Simulation summary

| compound | symmetry | functional | mean electron mass [m_e] |
|---|---|---|---|
| tetragonal As4CdSi2Zn | I-4 | DFT (PBEsol) | 0.06 |